Simulation summary

At the r²SCAN level, rutile-type vanadium(II) fluoride shows an incompressibility of 109 GPa.